Computed values

With LAK on r2SCAN geometries, we obtain for InSb (F-43m) with Ge replacing 3.12% of the Sb atoms (4.5×10²⁰ cm⁻³) (neutral dopant repeated periodically, cell clamped at the dopant-free r2SCAN+rVV10 lattice, SO coupling ignored) (remark: not checked against measurements) a Fermi level below the valence band edge (undoped host with as many holes in jellium) of 0.198 eV.
Calculations on Mn on the Si site at the coincidence interface between tetragonal MoSi2(110) and N-terminated TiN(111) (one impurity atom per 0.71 nm², near-coincidence match of 4:9 surface cells, in-plane rotation 0.1°, misfit accommodated by straining TiN 0.9% and 0.6%) with PBEsol (remark: the same calculation in r2SCAN missed its lab check; an idealized interface, with no sites tried inside the TiN; the host has moments that may be an artifact; the fracture surfaces are metastable) yield a Rice-Wang change in the work of separation per solute atom (negative if embrittling) (solute on the TiN fracture surface) of -0.88 eV.
Calculations on a slab of Pca2_1 Hf0.5Zr0.5O2(111) in contact on both sides with the (111) surface of short-circuited platinum electrodes (6 cation planes thick, ordered alloy, fcc Pt strained to fit the film, abrupt single-domain model, polarization counted from cubic fluorite, with 1/2 H added for each outermost cation at its top interface, polarized toward the top interface, at the interface that the polarization points toward) with r2SCAN+rVV10 (remark: not checked against measurements; an electrode reconstructed) yield an areal density of O-H bonds of 2.2 per nm², a shortest length of O-H bonds of 1.01 Å and a mean length of O-H bonds of 1.01 Å.
Calculations on the recoil ejection of Cl from the surface of pristine Ru(0001) after an uptake of 15.9 Cl atoms nm⁻² (PKA: outermost Cl with 1 Cl–Ru bond to the surface, E_PKA = 3.496 eV, direction: outward normal, cell: 0.76 nm², temperature: 0 K, one trajectory) with r2SCAN molecular dynamics yield a kinetic energy of the Cl along the normal (at 13.69 fs) of 2.84 eV, a kinetic energy of the Cl along the normal (at 25.8 fs) of 2.00 eV, a kinetic energy of the Cl along the normal (at 43.33 fs) of 1.17 eV, a kinetic energy of the Cl along the normal (at 68.72 fs) of 0.63 eV, a kinetic energy of the Cl along the normal (at 98.86 fs) of 0.39 eV and a kinetic energy of the Cl along the normal (at 134.59 fs) of 0.29 eV.
With r2SCAN molecular dynamics, we obtain for the recoil ejection of AlF from the surface of α-Al2O3(0001), initially bare, with O replaced by 2 F at 10.2 per nm² (AlF (bridging ligands included) given a 19.17 eV kick normal to and out of the surface, 1 Al-O, 3 Al-F and 1 F-Al bonds to the surface, Al lying 2.74 Å below the top atom, 1.37 nm² lateral cell, 0 K, one MD run, desorbing fragment = kicked atoms with retained ligands, minus any that broke loose) a force pulling the departing fragment back (at 6.04 fs) of 5.21 eV/Å, a force pulling the departing fragment back (at 12.22 fs) of 6.12 eV/Å, a force pulling the departing fragment back (at 18.79 fs) of 6.92 eV/Å, a force pulling the departing fragment back (at 26.94 fs) of 6.54 eV/Å, a force pulling the departing fragment back (at 37.43 fs) of 7.04 eV/Å and a force pulling the departing fragment back (at 51.76 fs) of 1.24 eV/Å.
Calculations on the Mg–Zn complex (Mg_{Al}–Zn_{Al}) in AlN (charge +1, spin 3/2, about C1 symmetry, nucleus: N with 3 Al at 1.91 Å and 1 Mg at 2.25 Å, with the most spin) with HSE06 (remark: the ground state is unsure) yield a principal ¹⁴N hyperfine value (smallest in size) of -4.68 MHz, a principal ¹⁴N hyperfine value (middle in size) of -5.03 MHz, a principal ¹⁴N hyperfine value (largest in size) of 25.9 MHz and a core-polarization part of the isotropic ¹⁴N hyperfine coupling of -10.3 MHz.
Calculations on the reaction S-H* + AlMe3 → S-AlMe2* + CH4 (first ligand exchange) on Ge(100)-(2×1), with one SH and one H on each dimer, and every SH on the same side of the row (1.28 nm² cell) with r2SCAN+rVV10 (remark: not checked against measurements) yield an adsorption energy before reaction (negative if bound) of -0.83 eV, a reaction energy (from the separated reactants to the separated products) of -2.10 eV, a reaction energy (from the separated reactants to the separated products, at the best site found) of -2.15 eV, a reaction energy (from the separated reactants to the adsorbed products, before desorption) of -2.25 eV and a desorption energy of the gaseous product of 0.15 eV.
Calculations on the aqueous conversion of [Cu(NH3)3(H2O)3]³⁺ (octahedral, singlet) to [Cu(NH3)3(H2O)2]³⁺ (square pyramidal, singlet) (equation balanced using liquid H2O) with LC-ωPBE-D3(BJ)/SMD//B3LYP-D4 with no outer waters (remark: not checked against measurements) yield a standard Gibbs energy change at 25 °C of 3.3 kJ/mol.
With LAK on r2SCAN geometries, we obtain for a Zn atom (neighbours O at 1.87, 1.95 and 2.14 Å; H at 1.57 Å; nearest metal Zn at 2.82 Å; 1.57 Å from the defect) at interstitial H (charge -1; as H on metal; nearest metals Zn at 1.6 Å, In at 1.9 Å, Zn at 2.1 Å, Zn at 2.6 Å and Zn at 3.2 Å) in indium zinc oxide (amorphous, 1 In per 2 Zn) (remark: such values missed their lab check; a learned potential made the glass; usually not the lowest form at this charge) a quadrupole coupling C_Q of ⁶⁷Zn of 33.2 MHz and a field-gradient asymmetry η of 0.79.
Calculations on a single Pt adatom on the Ir(110) surface with transition-state theory on RPBE with PBEsol's prefactor (remark: the same calculation in r2SCAN+rVV10 missed its lab check on barriers; the prefactor is assumed, and may be tenfold off) yield a rate per path of exchange with a surface atom (25 °C) of 6.2e-08 s⁻¹, a rate per path of exchange with a surface atom (100 °C) of 0.00049 s⁻¹, a rate per path of exchange with a surface atom (250 °C) of 13 s⁻¹ and a rate per path of exchange with a surface atom (400 °C) of 3900 s⁻¹.
Calculations on t-ZrO2:Tm (P42/nmc) with 12.5% Tm on the cation sublattice and 3.12% charge-compensating V_O on the O sublattice (zero pressure, one Zr28Tm4O62 SQS) with HSE06 on r2SCAN+rVV10 geometries (remark: not checked against measurements; 4f levels left out) yield a theoretical band gap (counting any defect levels) of 5.6 eV.
With r2SCAN+rVV10//rev-vdW-DF2, we obtain for adsorbed SiH3Cl on the Si-terminated (10-12) surface of TaSi2 at a preadsorbed Si coverage of 11.8 atoms nm⁻² (slab cell with a surface area of 1.53 nm²) (remark: the same calculation in rev-vdW-DF2 missed its lab check on clean surfaces; it may split as it lands; it binds differently on the clean surface) a change in adsorption energy from the clean surface (positive if weaker) of 0.61 eV.
With r2SCAN with a full core hole, we obtain for an O atom (neighbours In at 2.05 Å (which has 6 O), In at 2.08 Å (6 O), In at 2.10 Å (6 O)) in indium gallium oxide (amorphous, 2 In per 1 Ga) (melt-quench model no. 2, without defects, 1 eV smearing, energy calibration from the experimental ZnO peak position) (remark: such values missed their lab check; a learned potential made the glass) an onset of the O K-edge absorption (where the cross-section reaches 0.25 Mb) of 531.27 eV, a centroid of the O K-edge absorption (over 528 to 548 eV) of 538.47 eV, a peak energy of the O K-edge absorption (1st of 4 peaks) of 532.6 eV, a peak energy of the O K-edge absorption (2nd of 4 peaks) of 536.4 eV, a peak energy of the O K-edge absorption (3rd of 4 peaks) of 538.2 eV and a peak energy of the O K-edge absorption (4th of 4 peaks) of 545.2 eV.
Calculations on a Ce-on-Sr substitution (Ce_{Sr}) in Aurivillius-phase SrBi2Ta2O9 (Cmc21) with r2SCAN with HSE06 band edges (remark: a lower state may be missing; a further charge may be stable; not checked against measurements) yield a lowest stable charge of 0.00 e.
Calculations on an O atom (bonded to C, and to Si of the surface) of intact adsorbed acetic acid on bare 2×2 adatom–rest-atom reconstructed (111) face of Si (coverage 0.65 × 10¹⁴ cm⁻²) with PBEsol ΔSCF on r2SCAN+rVV10 geometries (remark: not checked against measurements; the real surface's full reconstruction is left out; at best metastable, as a reacted form is lower; a bond of the surface opens) yield a core-level O 1s binding-energy shift (relative to O bonded to C in gaseous AcOH) of -2.00 eV.
Calculations on the process SiHF2(SiH3) + HOCl → HCl + SiHF2(OSiH3) in the aqueous phase (1 M in pure H2O, no dissociation, no explicit solvent waters) with ωB97M-V/C-PCM//B3LYP-D4 (remark: checked against only a few measurements) yield a Gibbs energy of reaction at 25 °C of -472.6 kJ/mol.
With r2SCAN on HSE06 geometries, we obtain for the Ca–vacancy complex (Ca_{Hf}–v_{O}) in m-HfO2 (charge -1, spin 1/2, on the O site with 3 Hf at a mean 2.08 Å, about C1 symmetry, nucleus: Hf with 7 O at 2.04 to 2.25 Å, 3.38 Å from the atom with the most spin) (remark: hardly checked against measurements for such a metal; the orbital term is left out, and may be large; the isotropic part lacks core polarization) an isotropic ¹⁷⁷Hf hyperfine coupling a of 17.7 MHz and an axial ¹⁷⁷Hf hyperfine coupling b (A∥ = a + 2b) of 0.46 MHz.
With r2SCAN+rVV10, we obtain for initially unpassivated silver (111) surface with bromine adsorbed to an areal density of 1.2 atoms/nm² (0.86 nm² slab cell) a mean Bader charge before the modification (surface Ag bonded to 1 Br of the added atoms) of -0.02 e, a mean Bader charge after the modification (surface Ag bonded to 1 Br of the added atoms) of 0.10 e, a mean length of the intact back bonds to Ag before the modification (surface Ag bonded to 1 Br of the added atoms) of 2.881 Å and a mean length of the intact back bonds to Ag after the modification (surface Ag bonded to 1 Br of the added atoms) of 2.902 Å.
Calculations on an ordered monolayer of the alcohol C10H5F17O (R-OH → RO* + ½ H2, R = 1H,1H,2H,2H-perfluorodecyl) on bare Au(111) surface (areal density 2.75 nm⁻², 1-molecule supercell) with r2SCAN+rVV10 on rev-vdW-DF2 geometries (remark: this kind of calculation missed its lab check; such changes were mostly too negative; without the herringbone reconstruction) yield a change in work function on coating of 0.66 eV.
With r2SCAN on r2SCAN+rVV10 geometries, we obtain for an O atom (in C2H6GaO3; bonded to 2 O; accepting an H bond from O) of the adsorbed product of the step O-GaMe2* + O3 → O-GaMe(OOOMe)* (earlier: GaMe3 binds at O-H and loses Me as CH4) on hydroxylated β-Ga2O3(010), with 5.8 terminal OH and 5.8 bridging OH per nm² (coverage 0.73 per nm²) (remark: the product may have lower forms) a Bader charge of O (ground state) of -0.10 e.
Calculations on Fe on Hf's site in HfSiO4 (I41/amd) (charge -1, spin 5/2, about D2d symmetry, nucleus: Si with 4 O at 1.61 to 1.64 Å, 2.99 Å from the atom with the most spin, mean of 2 alike) with DD-PBE0 on HSE06 geometries (remark: the isotropic part lacks core polarization) yield an isotropic ²⁹Si hyperfine coupling a of 1.20 MHz and an axial ²⁹Si hyperfine coupling b (A∥ = a + 2b) of -0.52 MHz.
Calculations on an Au-on-Zn substitution (Au_{Zn}) in zinc-blende ZnS (spin magnetic moments of 2 and 1 μB in charge states +1 and 0, respectively) with r2SCAN (remark: this method missed its lab check) yield a transition level above valence band (+1/0) of 0.07 eV and a transition level below conduction band (+1/0) of 2.64 eV.
Calculations on an O atom (neighbours Ga at 1.82 Å (which has 4 O), In at 2.17 Å (5 O), Ga at 2.17 Å (5 O), In at 2.29 Å (6 O)) in indium gallium oxide (amorphous, 1 In per 2 Ga) (melt-quench model no. 6, without defects, 1 eV smearing, energy calibration from the experimental ZnO peak position) with r2SCAN with half a core hole (remark: not checked against measurements; a learned potential made the glass) yield a peak cross-section of the O K-edge absorption (1st of 2 peaks) of 1.07 Mb and a peak cross-section of the O K-edge absorption (2nd of 2 peaks) of 1.06 Mb.
With r2SCAN, we obtain for the N–Zn complex (N_{O}–Zn_{Ga}) in InGaZnO4 (P2/m) (ordered-cation cell, O site, neighbours 1 Ga + 3 In, d_avg = 2.15 Å, M = 1 μB (q = +3), M = 2 μB (q = +2), metastable at q = +2) (remark: it has rearranged away from the named sites; an unsure charge correction; this method missed its lab check) a transition level above valence band (+3/+2) of 1.76 eV and a transition level below conduction band (+3/+2) of 0.03 eV.